formula & space group & functional & volume per atom [Å^3/atom] \\
\hline
Al$_3$BAs$_2$P$_2$ & Cm & GFN1-xTB (tight binding) & 19.1 \\